Crystal; Space group; System; Method; Result
tetragonal BaNi2As2; I4/mmm; (100) surface, 8.2 Å film; PET-OMat-S (machine-learned potential); specific surface energy 0.53 J m⁻²
(11-20) Ge3Si2Sn surface; P3m1, No. 156; H-capped slab of thickness 6.2 Å; PBE; "z_max − z_min of the non-H nuclei in the slab 4.360 Å; d_min (non-H atoms only) 2.375 Å"
(010) Ge2N2O surface; Cmc2_1, No. 36; 11.7 Å thick; MS2; electron affinity χ 4.83 eV
(001) GeO4Zr surface; I4_1/a, No. 88; 10.5 Å thick; r²SCAN; valence band maximum below the vacuum level 7.83 eV